DFT results

## Gd2EuTe4 (space group P2/m)
Boltzmann equation in the hybrid HSE06 results
share of the lattice thermal conductivity that is tunnelling between modes at 300 K by the Boltzmann equation in HSE06: 3.57 %
mean width of the phonons, as a share of their frequency, at 300 K by the Boltzmann equation in HSE06: 1.25 %

## SrZn2O3 (space group Immm)
Boltzmann equation in the hybrid HSE06 results
share of the lattice thermal conductivity that is tunnelling between modes at 300 K by the Boltzmann equation in HSE06: 11.80 %
ratio of the best direction's lattice thermal conductivity to the worst's at 300 K by the Boltzmann equation in HSE06: 1.19
lattice thermal conductivity in its worst direction at 300 K by the Boltzmann equation in HSE06: 3.64 W/(m K)
mean width of the phonons, as a share of their frequency, at 300 K by the Boltzmann equation in HSE06: 5.58 %
mean lattice thermal conductivity at 300 K by the Boltzmann equation in HSE06: 4.00 W/(m K)
mean lattice thermal conductivity in HSE06 at 300 K in grains of 20 nm: 2.43 W/(m K)

## Ruddlesden-Popper ZrBa2O4 (space group I4/mmm)
Boltzmann equation in the hybrid HSE06 results
share of the lattice thermal conductivity that is tunnelling between modes at 300 K by the Boltzmann equation in HSE06: 9.86 %
ratio of the best direction's lattice thermal conductivity to the worst's at 300 K by the Boltzmann equation in HSE06: 1.33
lattice thermal conductivity in its worst direction at 300 K by the Boltzmann equation in HSE06: 2.65 W/(m K)
mean width of the phonons, as a share of their frequency, in HSE06 at 300 K: 5.3 %
mean lattice thermal conductivity in HSE06 at 300 K: 3.23 W/(m K)

## Rb2HfSi3O9 (space group P63/m)
Boltzmann equation in the hybrid HSE06 results
share of the lattice thermal conductivity that is tunnelling between modes at 300 K by the Boltzmann equation in HSE06: 21.77 %
ratio of the best direction's lattice thermal conductivity to the worst's at 300 K by the Boltzmann equation in HSE06: 1.25
lattice thermal conductivity in HSE06 at 300 K in the worst direction: 1.51 W/(m K)
mean width of the phonons, as a share of their frequency, at 300 K by the Boltzmann equation in HSE06: 2.83 %
mean lattice thermal conductivity at 300 K by the Boltzmann equation in HSE06: 1.64 W/(m K)

## Ni2CdO4 (space group I41/amd)
Boltzmann equation in the hybrid HSE06 results
share of the lattice thermal conductivity that is tunnelling between modes at 300 K by the Boltzmann equation in HSE06: 5.00 %
mean width of the phonons, as a share of their frequency, at 300 K by the Boltzmann equation in HSE06: 1.60 %

## GaCo4CuSe8 (space group F-43m)
Boltzmann equation in the hybrid HSE06 results
share of the lattice thermal conductivity that is tunnelling between modes at 300 K by the Boltzmann equation in HSE06: 1.73 %
ratio of the best direction's lattice thermal conductivity to the worst's at 300 K by the Boltzmann equation in HSE06: 1.00
lattice thermal conductivity in its worst direction at 300 K by the Boltzmann equation in HSE06: 13.77 W/(m K)
mean width of the phonons, as a share of their frequency, in HSE06 at 300 K: 0.7 %
mean lattice thermal conductivity in HSE06 at 300 K: 13.77 W/(m K)

## GaSr3N3 (space group P63/m)
Boltzmann equation in the hybrid HSE06 results
share of the lattice thermal conductivity that is tunnelling between modes at 300 K by the Boltzmann equation in HSE06: 4.60 %
ratio of the best direction's lattice thermal conductivity to the worst's at 300 K by the Boltzmann equation in HSE06: 1.54
lattice thermal conductivity in its worst direction at 300 K by the Boltzmann equation in HSE06: 4.13 W/(m K)
mean width of the phonons, as a share of their frequency, at 300 K by the Boltzmann equation in HSE06: 2.37 %
mean lattice thermal conductivity in HSE06 at 300 K: 4.9 W/(m K)

## VZrO4 (space group P2/c)
Boltzmann equation in the hybrid HSE06 results
share of the lattice thermal conductivity that is tunnelling between modes at 300 K by the Boltzmann equation in HSE06: 6.33 %
mean width of the phonons, as a share of their frequency, in HSE06 at 300 K: 1.9 %

## Y4C2F (space group Imma)
Boltzmann equation in the hybrid HSE06 results
share of the lattice thermal conductivity that is tunnelling between modes at 300 K by the Boltzmann equation in HSE06: 18.67 %
mean width of the phonons, as a share of their frequency, at 300 K by the Boltzmann equation in HSE06: 7.63 %

## Al3CuP2Se2 (space group P-4m2)
Boltzmann equation in the hybrid HSE06 results
share of the lattice thermal conductivity that is tunnelling between modes at 300 K by the Boltzmann equation in HSE06: 1.17 %
ratio of the best direction's lattice thermal conductivity to the worst's at 300 K by the Boltzmann equation in HSE06: 2.57
lattice thermal conductivity in its worst direction at 300 K by the Boltzmann equation in HSE06: 4.23 W/(m K)
mean width of the phonons, as a share of their frequency, at 300 K by the Boltzmann equation in HSE06: 1.10 %
mean lattice thermal conductivity in HSE06 at 300 K: 8.67 W/(m K)

## Cd4HgS5 (space group R3m)
Boltzmann equation in the hybrid HSE06 results
share of the lattice thermal conductivity that is tunnelling between modes at 300 K by the Boltzmann equation in HSE06: 2.80 %
ratio of the best direction's lattice thermal conductivity to the worst's at 300 K by the Boltzmann equation in HSE06: 2.04
lattice thermal conductivity in its worst direction at 300 K by the Boltzmann equation in HSE06: 2.52 W/(m K)
mean width of the phonons, as a share of their frequency, in HSE06 at 300 K: 1.7 %
mean lattice thermal conductivity at 300 K by the Boltzmann equation in HSE06: 4.26 W/(m K)

## InBiTe (space group Pnma)
Boltzmann equation in the hybrid HSE06 results
share of the lattice thermal conductivity that is tunnelling between modes at 300 K by the Boltzmann equation in HSE06: 2.56 %
ratio of the best direction's lattice thermal conductivity to the worst's at 300 K by the Boltzmann equation in HSE06: 5.53
lattice thermal conductivity in its worst direction at 300 K by the Boltzmann equation in HSE06: 0.71 W/(m K)
mean width of the phonons, as a share of their frequency, at 300 K by the Boltzmann equation in HSE06: 1.07 %
mean lattice thermal conductivity in HSE06 at 300 K: 2 W/(m K)